Relaxed structures from a DFT study of Ga on Si's site near the interface of SiO2 on the polar faces of Al0.25Ga0.75N

They can include metastable forms and reference structures, such as a clean host or a free molecule. Learned potentials proposed many of the starting structures, and made any amorphous part.

A periodic cell (Al20Ga60H6N75O73Si32, charge +2, net moment 1 μB), relaxed in HSE06:
266
Lattice="11.4786 0 0 -0.4415 11.4701 0 0.8757 -0.6175 24.9292" pbc="T T T"
N 2.22 8.834 0.42
N 8.373 7.212 0.538
N 9.309 4.165 0.661
N 6.153 4.87 0.733
N 3.209 5.696 0.723
N 0.07 6.451 0.673
N 5.314 7.925 0.706
N 4.531 11.063 0.654
N 1.789 0.391 0.84
N 0.949 3.383 0.84
N 10.673 9.566 0.814
N 7.674 10.334 0.809
N 10.281 1.131 0.913
N 7.138 1.896 0.864
N 4.046 2.679 0.96
Ga 10.208 7.715 1.233
Ga 11.067 4.698 1.321
Ga 7.937 5.402 1.261
Ga 1.834 7.016 1.256
Ga 7.109 8.53 1.344
Ga 3.992 9.275 1.258
Al 0.967 10.046 1.291
Ga 6.724 0.1 1.412
Ga 3.636 0.851 1.359
Ga 8.93 2.403 1.399
Ga 2.696 3.96 1.442
Al 4.933 6.15 1.386
Al 9.395 10.853 1.417
Al 0.5 1.649 1.452
Ga 5.823 3.16 1.515
N 7.957 5.449 3.233
N 1.9 7.013 3.234
N 10.201 7.722 3.198
N 4.028 9.228 3.229
N 1.028 9.981 3.19
N 6.699 0.096 3.324
N 3.645 0.855 3.299
N 0.554 1.643 3.308
N 8.898 2.413 3.332
N 11.096 4.694 3.261
N 4.934 6.215 3.275
N 7.077 8.495 3.265
N 9.363 10.794 3.284
N 5.833 3.206 3.412
N 2.734 3.997 3.361
Ga 10.702 9.502 3.849
Ga 1.867 0.327 3.885
Ga 10.245 1.128 3.909
Ga 0.954 3.442 3.938
Ga 9.322 4.216 3.918
Al 6.248 4.976 3.927
Al 3.189 5.749 3.908
Ga 0.094 6.481 3.863
Ga 8.439 7.221 3.882
Al 5.347 7.983 3.874
Al 2.305 8.753 3.882
Ga 7.59 10.278 3.924
Ga 4.496 11.022 3.933
Ga 7.143 1.89 3.978
Ga 4.048 2.663 3.958
N 1.874 0.345 5.822
N 10.251 1.127 5.836
N 6.265 4.976 5.814
N 3.174 5.76 5.804
N 0.13 6.457 5.828
N 8.459 7.246 5.823
N 5.353 8.026 5.773
N 2.341 8.741 5.797
N 10.709 9.519 5.789
N 7.132 1.855 5.9
N 4.056 2.658 5.886
N 0.938 3.457 5.863
N 9.383 4.224 5.857
N 7.56 10.317 5.859
N 4.535 11.015 5.883
Ga 0.545 1.64 6.441
Al 11.124 4.706 6.442
Al 1.871 6.983 6.413
Ga 10.24 7.74 6.425
Al 4.083 9.255 6.436
Ga 0.993 10.028 6.431
Ga 9.367 10.798 6.417
Al 6.711 0.102 6.469
Ga 3.642 0.855 6.47
Ga 8.922 2.413 6.452
Ga 5.838 3.197 6.499
Ga 2.725 3.966 6.456
Ga 8.02 5.467 6.51
Ga 4.954 6.247 6.501
Ga 7.12 8.511 6.476
N 11.136 4.682 8.322
N 1.891 6.968 8.315
N 4.133 9.234 8.343
N 9.38 10.795 8.342
N 6.72 0.129 8.353
N 3.627 0.902 8.426
N 0.589 1.606 8.375
N 8.927 2.406 8.368
N 5.82 3.238 8.45
N 2.777 3.928 8.392
N 10.222 7.762 8.36
N 7.101 8.492 8.427
N 1.01 10.087 8.4
N 7.988 5.446 8.458
N 5.021 6.245 8.49
Al 1.887 0.388 8.946
Ga 10.257 1.123 8.945
Ga 0.075 6.477 8.917
Ga 2.346 8.759 8.893
Ga 7.164 1.925 9.029
Al 4.083 2.695 8.959
Ga 0.993 3.415 9.01
Ga 9.373 4.182 9.018
Ga 3.238 5.694 9.034
Ga 10.682 9.532 8.985
Ga 7.606 10.298 8.966
Ga 4.535 11.044 8.973
Ga 8.467 7.239 9.079
Al 5.399 8.011 9.111
Al 6.285 4.955 9.151
N 10.273 1.145 10.847
N 4.07 2.705 10.821
N 0.123 6.514 10.832
N 1.906 0.388 10.886
N 0.98 3.342 10.949
N 9.412 4.13 10.935
N 2.325 8.719 10.864
N 7.652 10.318 10.875
N 7.232 1.933 10.975
N 3.177 5.74 11.025
N 8.507 7.245 11.015
N 10.717 9.572 10.967
N 4.519 11.033 10.95
N 6.298 4.936 11.121
N 5.355 8.087 11.064
Al 1.839 6.968 11.185
Ga 3.705 0.933 11.298
Ga 1.033 10.053 11.258
Ga 6.762 0.134 11.503
Al 0.521 1.587 11.489
Al 9 2.391 11.543
Ga 11.183 4.699 11.501
Ga 9.388 10.865 11.481
Ga 7.212 8.56 11.634
Al 3.994 9.326 11.607
Ga 5.806 3.085 11.657
Ga 2.725 3.897 11.671
Ga 8.153 5.43 11.692
Ga 10.285 7.747 11.702
Ga 4.966 6.255 11.755
O 11.788 1.078 13.132
O 5.216 2.176 13.203
O 9.341 2.193 13.234
H 2.788 3.755 13.195
O 11.473 5.201 13.223
H 10.553 7.902 13.21
O 3.2 9.619 13.152
O 6.976 -0.089 13.268
O 8.799 5.392 13.396
O 7.649 8.948 13.38
O 5.007 6.33 13.583
O 9.195 11.102 13.578
Si 10.372 1.162 13.896
Si 7.644 10.447 13.934
Si 10.196 5.302 14.183
Si 3.36 9.335 14.718
Si 5.4 2.343 14.798
O 6.589 3.472 14.933
Si 4.266 6.436 14.995
O 3.337 7.769 15.052
O 10.291 4.033 15.185
O 3.185 5.235 15.163
O 10.296 6.57 15.24
O 4.72 10.012 15.176
O 10.725 1.501 15.447
O 3.971 2.773 15.476
O 7.297 10.59 15.507
O 1.317 3.229 15.627
O 2.082 9.923 15.586
O 5.838 1.037 15.67
Si 2.812 3.829 15.861
Si 5.769 10.96 15.926
Si 11.219 2.985 15.952
O 8.008 5.597 16.042
Si 7.345 4.092 16.21
O 5.289 6.563 16.285
Si 9.184 6.707 16.382
O 11.096 9.877 16.544
O 8.912 8.322 16.593
O 8.338 3.003 16.873
Si 1.177 9.778 16.873
O 6.151 4.313 17.293
O 2.776 4.194 17.438
O 1.298 8.01 17.392
Si 9.72 9.483 17.377
O 10.853 3.152 17.545
O 5.626 10.482 17.466
Si 5.799 5.846 17.653
O 8.856 10.792 17.756
O 9.693 6.286 17.877
Si 9.337 3.033 18.15
O 1.729 10.537 18.161
O 7.099 6.389 18.483
O 1.625 7.862 18.638
O 4.548 5.782 18.68
Si 3.545 4.522 18.796
O 10.343 8.986 18.801
O 9.287 1.667 19.003
Si 8.566 5.853 18.979
Si 5.515 10.904 18.989
Si 8.905 0.117 19.131
O 4.877 0.621 19.085
O 8.818 4.25 19.116
O 4.273 3.188 19.278
O 7.353 0.011 19.503
Ga 1.265 6.193 19.574
Si 2.115 -0.358 19.696
O 2.445 1.226 19.671
Si 3.991 1.73 19.829
O 2.429 4.973 19.876
O 5.064 9.647 19.959
Si 10.421 9.781 20.223
O 11.74 10.699 20.309
O 8.821 6.615 20.378
O 9.213 10.829 20.351
O 11.393 6.234 20.609
O 2.756 10.461 20.698
Si 10.135 7.004 21.223
O 10.404 8.594 21.301
Si 4.115 9.821 21.254
O 4.44 1.816 21.37
O 5.419 -0.505 22.199
O 3.688 8.6 22.213
Si 5.12 1.137 22.614
O 9.989 6.426 22.731
O 1.583 7.277 23.157
O 6.024 8.624 23.213
O 6.412 1.753 23.303
O 5.237 4.011 23.299
O 8.668 4.032 23.34
O 11.395 4.264 23.266
O 10.112 1.908 23.365
O 2.678 4.647 23.352
O 7.306 6.247 23.443
O 8.084 -0.576 23.483
O 1.443 0.841 23.469
O 4.633 6.511 23.506
Si 2.684 8.364 23.52
O 8.623 8.355 23.497
O 2.05 9.88 23.547
O 10.229 10.357 23.591
O 3.981 0.757 23.712
Ga 6.945 3.634 23.735
Ga 1.125 5.55 23.659
Ga 5.959 10.325 23.734
Si 10.118 3.454 23.773
Si 8.824 6.786 23.767
Ga 11.184 0.594 23.873
Si 4.129 4.997 23.864
Si 6.049 7.202 23.872
Si 2.615 -0.056 24.03
Si 8.762 9.87 23.972
H 1.864 2.761 24.746
H 11.492 9.039 24.724
H 7.982 1.235 24.772
H 4.975 2.106 24.879

A periodic cell (Al20Ga60H6N75O73Si32, charge +1), relaxed in HSE06:
266
Lattice="11.4786 0 0 -0.4415 11.4701 0 0.8757 -0.6175 24.9292" pbc="T T T"
N 2.222 8.837 0.424
N 8.37 7.209 0.543
N 9.305 4.163 0.67
N 6.152 4.869 0.74
N 3.208 5.698 0.727
N 0.067 6.452 0.661
N 5.313 7.922 0.71
N 4.531 11.061 0.653
N 0.949 3.384 0.843
N 10.673 9.563 0.82
N 7.673 10.332 0.819
N 1.787 0.391 0.853
N 10.282 1.13 0.92
N 7.138 1.895 0.872
N 4.046 2.68 0.967
Ga 1.828 7.017 1.247
Ga 10.206 7.711 1.229
Ga 11.067 4.702 1.312
Ga 7.935 5.402 1.263
Ga 7.109 8.527 1.344
Ga 3.992 9.275 1.257
Al 0.967 10.044 1.29
Ga 6.722 0.097 1.411
Ga 3.636 0.849 1.355
Ga 8.93 2.4 1.401
Ga 2.695 3.963 1.442
Al 4.932 6.151 1.387
Al 9.396 10.852 1.417
Al 0.5 1.65 1.454
Ga 5.823 3.16 1.519
N 7.958 5.449 3.237
N 1.9 7.013 3.233
N 10.202 7.721 3.198
N 4.031 9.227 3.231
N 1.03 9.98 3.192
N 6.701 0.094 3.326
N 3.648 0.854 3.299
N 0.555 1.643 3.311
N 8.901 2.411 3.337
N 11.098 4.695 3.259
N 4.935 6.215 3.278
N 7.078 8.494 3.268
N 9.366 10.792 3.287
N 5.835 3.205 3.417
N 2.735 3.997 3.363
Ga 10.705 9.5 3.849
Ga 1.87 0.326 3.883
Ga 10.248 1.126 3.911
Ga 0.955 3.443 3.938
Ga 9.325 4.215 3.917
Al 6.249 4.976 3.929
Al 3.19 5.75 3.907
Ga 0.095 6.481 3.862
Ga 8.442 7.221 3.885
Al 5.349 7.983 3.876
Al 2.307 8.752 3.882
Ga 7.593 10.276 3.925
Ga 4.498 11.02 3.934
Ga 7.145 1.887 3.979
Ga 4.049 2.661 3.958
N 1.879 0.343 5.82
N 10.257 1.123 5.838
N 6.268 4.976 5.815
N 3.178 5.76 5.804
N 0.134 6.457 5.829
N 8.464 7.248 5.827
N 5.357 8.026 5.776
N 2.346 8.74 5.798
N 10.715 9.518 5.79
N 7.136 1.853 5.9
N 4.059 2.657 5.885
N 0.941 3.455 5.863
N 9.388 4.223 5.856
N 7.566 10.315 5.862
N 4.54 11.014 5.884
Ga 0.552 1.636 6.446
Al 11.129 4.705 6.443
Al 1.875 6.984 6.414
Ga 10.246 7.742 6.432
Al 4.087 9.255 6.442
Ga 0.998 10.028 6.436
Ga 9.374 10.794 6.423
Al 6.716 0.099 6.472
Ga 3.645 0.853 6.471
Ga 8.928 2.41 6.451
Ga 5.842 3.195 6.498
Ga 2.728 3.966 6.457
Ga 8.025 5.467 6.51
Ga 4.956 6.247 6.505
Ga 7.123 8.51 6.482
N 11.144 4.681 8.322
N 1.897 6.967 8.312
N 4.138 9.234 8.348
N 9.391 10.789 8.346
N 6.729 0.126 8.354
N 3.634 0.9 8.422
N 0.6 1.6 8.378
N 8.937 2.402 8.364
N 5.826 3.236 8.446
N 2.783 3.928 8.39
N 10.231 7.766 8.367
N 7.104 8.49 8.433
N 1.02 10.088 8.4
N 7.996 5.447 8.456
N 5.025 6.247 8.492
Ga 10.266 1.118 8.948
Ga 0.083 6.476 8.922
Ga 2.349 8.757 8.904
Al 1.901 0.384 8.964
Ga 7.173 1.923 9.027
Al 4.088 2.691 8.957
Ga 0.999 3.411 9.013
Ga 9.38 4.179 9.017
Ga 3.241 5.694 9.039
Ga 10.7 9.534 9.007
Ga 7.617 10.295 8.973
Ga 4.541 11.047 8.981
Al 6.292 4.954 9.148
Ga 8.475 7.24 9.085
Al 5.401 8.012 9.124
N 10.284 1.138 10.845
N 4.076 2.708 10.812
N 0.131 6.511 10.834
N 1.93 0.387 10.901
N 0.986 3.337 10.948
N 9.419 4.124 10.928
N 2.332 8.71 10.866
N 7.667 10.313 10.878
N 4.533 11.039 10.95
N 7.243 1.932 10.967
N 3.183 5.737 11.026
N 8.513 7.246 11.017
N 10.743 9.576 10.988
N 6.308 4.935 11.107
N 5.353 8.09 11.082
Al 1.846 6.963 11.202
Ga 3.73 0.943 11.343
Ga 1.064 10.056 11.322
Ga 6.777 0.133 11.504
Al 0.531 1.579 11.494
Al 9.011 2.385 11.541
Ga 11.188 4.694 11.503
Ga 9.401 10.86 11.504
Ga 5.815 3.087 11.644
Ga 7.215 8.56 11.646
Al 3.987 9.342 11.62
Ga 2.732 3.894 11.671
Ga 8.159 5.426 11.687
Ga 10.294 7.744 11.713
Ga 4.976 6.245 11.767
O 11.788 1.051 13.126
O 3.123 9.72 13.12
O 5.208 2.146 13.163
O 9.351 2.175 13.227
H 2.79 3.749 13.193
O 11.477 5.195 13.219
H 10.551 7.893 13.221
O 6.996 -0.082 13.264
O 8.807 5.375 13.38
O 7.644 8.946 13.389
O 5.054 6.22 13.586
O 9.195 11.088 13.589
Si 10.379 1.147 13.905
Si 7.639 10.442 13.955
Si 10.198 5.286 14.183
Si 3.315 9.352 14.688
Si 5.383 2.337 14.767
O 6.58 3.455 14.9
O 3.356 7.759 14.854
Si 4.265 6.425 14.972
O 4.722 9.987 15.094
O 10.283 4.006 15.164
O 3.168 5.242 15.168
O 10.292 6.55 15.229
O 10.729 1.49 15.446
O 3.949 2.773 15.405
O 7.26 10.587 15.518
O 5.803 1.026 15.63
O 1.308 3.236 15.615
O 2.09 9.901 15.602
Si 2.807 3.826 15.858
Si 5.717 10.949 15.899
Si 11.218 2.978 15.954
O 7.991 5.597 16.005
Si 7.323 4.096 16.184
O 5.262 6.586 16.277
Si 9.177 6.698 16.371
O 8.925 8.312 16.57
O 11.166 9.807 16.591
O 8.315 3.009 16.853
Si 1.263 9.656 16.965
O 6.116 4.319 17.247
O 2.82 4.121 17.432
Si 9.778 9.447 17.366
O 5.498 10.509 17.438
O 10.831 3.142 17.534
O 1.639 8.122 17.523
Si 5.769 5.848 17.645
O 8.906 10.772 17.716
O 9.667 6.252 17.858
Si 9.315 3.021 18.134
O 1.732 10.684 18.127
O 7.084 6.362 18.481
O 4.528 5.792 18.671
Si 3.472 4.572 18.816
O 10.285 8.926 18.824
O 9.263 1.645 18.97
Si 8.558 5.832 18.975
O 1.7 8.159 18.969
Si 5.467 10.943 18.964
Si 8.912 0.084 19.079
O 4.883 0.704 19.125
O 8.788 4.224 19.111
O 7.35 -0.028 19.418
O 4.203 3.266 19.392
Ga 1.349 6.523 19.625
Si 2.089 -0.336 19.677
O 2.415 1.259 19.726
O 2.321 5.088 19.797
Si 3.948 1.78 19.872
O 5.022 9.688 19.943
Si 10.408 9.757 20.212
O 11.717 10.693 20.294
O 9.196 10.814 20.327
O 8.85 6.575 20.378
O 11.46 6.242 20.673
O 2.727 10.527 20.737
Si 10.171 6.986 21.216
Si 4.078 9.851 21.236
O 10.373 8.592 21.321
O 4.413 1.836 21.418
O 5.423 -0.496 22.198
O 3.683 8.632 22.22
Si 5.115 1.134 22.626
O 9.991 6.423 22.743
O 1.588 7.28 23.164
O 6.023 8.622 23.22
O 6.405 1.752 23.326
O 5.235 4.016 23.31
O 11.398 4.241 23.284
O 10.096 1.897 23.386
O 8.664 4.027 23.35
O 2.673 4.647 23.363
O 7.303 6.241 23.45
O 8.083 -0.575 23.498
O 1.445 0.853 23.492
O 4.628 6.515 23.51
Si 2.682 8.373 23.517
O 8.61 8.352 23.516
Ga 1.113 5.553 23.625
O 2.022 9.877 23.573
O 10.23 10.351 23.615
O 3.991 0.734 23.74
Ga 6.941 3.629 23.736
Ga 5.953 10.326 23.722
Si 10.112 3.446 23.78
Si 8.824 6.782 23.764
Ga 11.184 0.59 23.873
Si 4.124 5.001 23.865
Si 6.048 7.2 23.874
Si 2.612 -0.058 24.04
Si 8.759 9.866 23.979
H 1.864 2.761 24.749
H 11.494 9.038 24.73
H 7.981 1.234 24.779
H 4.98 2.108 24.886

A periodic cell (Al20Ga60H6N75O73Si32, charge +1), relaxed in HSE06:
266
Lattice="11.4786 0 0 -0.4415 11.4701 0 0.8757 -0.6175 24.9292" pbc="T T T"
N 2.247 8.834 0.431
N 8.406 7.192 0.528
N 9.333 4.156 0.67
N 6.178 4.866 0.744
N 3.232 5.695 0.73
N 0.095 6.444 0.667
N 5.341 7.917 0.706
N 4.556 11.055 0.655
N 0.974 3.38 0.848
N 10.696 9.559 0.825
N 7.699 10.33 0.824
N 1.806 0.386 0.867
N 10.305 1.127 0.924
N 7.162 1.891 0.874
N 4.071 2.679 0.975
Ga 10.233 7.705 1.228
Ga 11.093 4.698 1.317
Ga 7.963 5.397 1.262
Ga 1.853 7.015 1.252
Ga 7.141 8.518 1.333
Ga 4.017 9.269 1.259
Al 0.99 10.039 1.298
Ga 6.745 0.092 1.413
Ga 3.661 0.845 1.356
Ga 8.953 2.396 1.405
Ga 2.719 3.962 1.448
Al 4.957 6.148 1.388
Al 9.42 10.848 1.421
Al 0.522 1.647 1.462
Ga 5.848 3.157 1.523
N 7.98 5.447 3.237
N 1.921 7.012 3.237
N 10.223 7.72 3.2
N 4.052 9.225 3.233
N 1.05 9.978 3.199
N 6.721 0.092 3.328
N 3.669 0.852 3.301
N 0.575 1.643 3.317
N 8.921 2.409 3.34
N 11.118 4.693 3.263
N 4.956 6.213 3.279
N 7.101 8.49 3.262
N 9.387 10.791 3.291
N 5.856 3.204 3.421
N 2.755 3.997 3.368
Ga 1.89 0.325 3.886
Ga 10.268 1.124 3.916
Ga 0.974 3.441 3.942
Ga 9.345 4.214 3.919
Al 6.27 4.976 3.929
Al 3.21 5.75 3.909
Ga 0.115 6.48 3.865
Ga 8.463 7.22 3.885
Al 5.371 7.982 3.875
Al 2.328 8.752 3.886
Ga 10.726 9.499 3.854
Ga 7.613 10.273 3.924
Ga 4.518 11.019 3.936
Ga 7.165 1.884 3.981
Ga 4.069 2.66 3.96
N 1.896 0.345 5.822
N 10.275 1.123 5.843
N 6.285 4.979 5.815
N 3.193 5.764 5.806
N 0.15 6.459 5.832
N 8.481 7.25 5.828
N 5.374 8.03 5.775
N 2.363 8.743 5.803
N 10.732 9.52 5.795
N 7.153 1.852 5.903
N 4.075 2.658 5.886
N 0.956 3.456 5.867
N 9.404 4.224 5.858
N 7.583 10.316 5.863
N 4.556 11.015 5.885
Al 11.144 4.708 6.444
Al 1.89 6.988 6.416
Ga 10.262 7.745 6.435
Al 4.103 9.257 6.445
Ga 1.015 10.032 6.443
Ga 9.39 10.794 6.427
Al 6.731 0.099 6.473
Ga 3.66 0.853 6.473
Ga 0.57 1.637 6.452
Ga 8.945 2.411 6.451
Ga 5.858 3.197 6.495
Ga 2.743 3.969 6.455
Ga 8.041 5.47 6.509
Ga 4.972 6.252 6.503
Ga 7.139 8.512 6.484
N 11.156 4.686 8.323
N 1.907 6.975 8.315
N 6.739 0.126 8.356
N 3.646 0.903 8.422
N 0.615 1.603 8.386
N 8.952 2.404 8.364
N 5.838 3.239 8.442
N 2.791 3.934 8.387
N 10.244 7.772 8.371
N 7.114 8.494 8.436
N 4.151 9.24 8.352
N 1.034 10.097 8.409
N 9.404 10.792 8.352
N 8.007 5.452 8.455
N 5.036 6.254 8.489
Al 4.096 2.694 8.948
Ga 0.094 6.481 8.924
Ga 2.362 8.766 8.908
Al 1.919 0.393 8.982
Ga 10.281 1.121 8.953
Ga 7.186 1.924 9.018
Ga 1.009 3.415 9.015
Ga 9.391 4.183 9.013
Ga 3.251 5.7 9.032
Ga 10.717 9.54 9.015
Ga 7.629 10.299 8.977
Ga 4.549 11.054 8.991
Al 6.299 4.961 9.138
Ga 8.486 7.246 9.083
Al 5.41 8.019 9.129
N 4.078 2.723 10.796
N 0.14 6.518 10.838
N 1.95 0.403 10.926
N 10.294 1.142 10.852
N 9.423 4.129 10.924
N 2.343 8.719 10.869
N 7.676 10.317 10.884
N 7.252 1.934 10.958
N 0.989 3.344 10.953
N 3.188 5.746 11.014
N 8.521 7.253 11.015
N 10.759 9.584 10.998
N 4.539 11.047 10.959
N 6.306 4.943 11.096
N 5.356 8.097 11.092
Al 1.855 6.973 11.194
Ga 1.082 10.069 11.342
Ga 3.759 0.968 11.389
Ga 6.785 0.138 11.506
Al 0.539 1.587 11.51
Al 9.015 2.389 11.536
Ga 11.189 4.701 11.501
Ga 9.409 10.864 11.508
Ga 5.821 3.092 11.608
Ga 7.222 8.563 11.65
Al 3.987 9.355 11.636
Ga 2.739 3.907 11.656
Ga 8.154 5.43 11.668
Ga 10.302 7.75 11.714
Ga 4.973 6.25 11.766
O 11.772 1.068 13.146
O 5.195 2.08 13.094
O 3.09 9.739 13.131
O 9.325 2.167 13.226
H 2.799 3.776 13.178
O 11.425 5.204 13.222
H 10.543 7.893 13.226
O 6.988 -0.093 13.265
O 8.744 5.363 13.376
O 7.644 8.939 13.397
O 5.003 6.193 13.586
O 9.186 11.086 13.606
Si 10.356 1.149 13.913
Si 7.629 10.435 13.965
Si 10.137 5.286 14.173
Si 5.335 2.295 14.703
Si 3.279 9.335 14.696
O 3.286 7.736 14.821
O 6.508 3.437 14.868
Si 4.205 6.409 14.965
O 10.216 4 15.145
O 4.711 9.926 15.092
O 3.127 5.218 15.197
O 10.212 6.541 15.225
O 3.867 2.713 15.257
O 10.683 1.496 15.462
O 7.227 10.578 15.525
O 5.747 0.999 15.583
O 1.246 3.249 15.6
O 2.09 9.886 15.656
Si 2.775 3.767 15.812
Si 11.16 2.994 15.945
Si 5.676 10.93 15.884
O 7.907 5.599 15.997
Si 7.236 4.097 16.156
O 5.193 6.596 16.272
Si 9.106 6.684 16.371
O 8.882 8.298 16.596
O 11.151 9.769 16.611
O 8.242 3.026 16.835
Si 1.239 9.643 17.008
O 6.02 4.307 17.212
O 2.903 3.898 17.395
O 0.837 7.066 17.387
Si 9.752 9.426 17.379
O 5.422 10.55 17.432
O 10.766 3.211 17.524
Si 5.658 5.827 17.637
O 8.886 10.763 17.702
O 1.604 8.228 17.807
O 9.568 6.211 17.867
Si 9.243 3.044 18.112
O 1.733 10.681 18.162
O 6.97 6.333 18.487
O 4.397 5.772 18.636
Si 3.338 4.552 18.783
O 10.25 8.929 18.848
O 9.237 1.657 18.919
Si 5.855 -0.47 18.954
Si 8.877 0.102 19.044
Si 8.441 5.817 18.985
Ga 0.825 6.233 18.992
O 4.845 0.777 19.132
O 8.695 4.21 19.123
O 7.315 0.008 19.377
O 2.051 5.101 19.544
O 4.061 3.345 19.562
Si 2.067 -0.334 19.712
O 2.372 1.259 19.785
Si 3.896 1.815 19.929
O 4.994 9.735 19.932
Si 10.349 9.783 20.227
O 11.7 10.656 20.316
O 9.169 10.874 20.307
O 8.746 6.58 20.373
O 11.391 6.444 20.47
O 2.707 10.507 20.755
Si 10.095 7.033 21.155
Si 4.077 9.859 21.249
O 10.221 8.64 21.344
O 4.401 1.813 21.46
O 5.439 -0.502 22.207
O 3.706 8.638 22.238
Si 5.137 1.124 22.651
O 9.992 6.418 22.672
O 1.592 7.288 23.194
O 6.058 8.609 23.209
O 6.433 1.747 23.332
O 5.258 4.005 23.318
O 11.412 4.263 23.277
O 10.136 1.901 23.376
O 8.69 4.024 23.355
O 2.699 4.641 23.364
O 7.329 6.227 23.445
O 1.475 0.853 23.5
O 4.655 6.507 23.51
O 8.635 8.337 23.545
Si 2.696 8.372 23.525
O 7.665 10.881 23.498
Ga 1.145 5.555 23.627
O 2.035 9.875 23.585
O 10.254 10.35 23.62
Ga 6.967 3.63 23.742
Si 8.858 6.761 23.744
Ga 5.978 10.308 23.724
O 4.024 0.716 23.772
Si 10.142 3.447 23.78
Ga 11.211 0.588 23.879
Si 4.149 4.996 23.867
Si 6.077 7.191 23.87
Si 8.786 9.857 23.984
Si 2.634 -0.064 24.056
H 11.521 9.033 24.735
H 8.001 1.231 24.781
H 1.89 2.754 24.755
H 5.004 2.112 24.895
